Calculated properties

Task: estimate the DFT-r2SCAN result for Ca3Bi2O (space group Pbam).
Answer: formation energy per atom -1.6 eV atom⁻¹

Task: estimate the DFT-r2SCAN result for tetragonal Ba₃Nb₂O₇ (space group I4/mmm, No. 139) (remark: metallic, and in good metals electrons carry most of the heat).
Answer: electronic thermal conductivity κe at 300 K estimated using the Wiedemann-Franz law 36.00 W/m-K, Debye average elastic wave velocity (vm) 3.63 km s⁻¹, maximum sound velocity over all directions 6.58 km s⁻¹, minimum sound velocity over all directions 2.83 km s⁻¹, polycrystalline acoustic impedance 39.1 MRayl and minimum lattice thermal conductivity at 300 K (Cahill model) 0.99 W/m-K